First-principles data

| compound | space group | functional | θ<sub>D</sub> from the mean sound velocity [K] |
|---|---|---|---|
| Li<sub>4</sub>BaSrO<sub>4</sub> | C2/m, No. 12 | rigid-ion Morse (force field) | 409.6 |
| Rb4Cd2PbSn | Amm2 | GGA-PBEsol | 118.6 |